Calculated properties

1. ThCr2Si2-type YbIr<sub>2</sub>Si<sub>2</sub>: r2SCAN absorptive part ε<sub>2</sub> of the interband dielectric function averaged from 800 to 2500 nm 30
2. Sr<sub>2</sub>Ag<sub>6</sub>InGa in C2/m: r2SCAN density of states at the Fermi energy 0.31 per eV per atom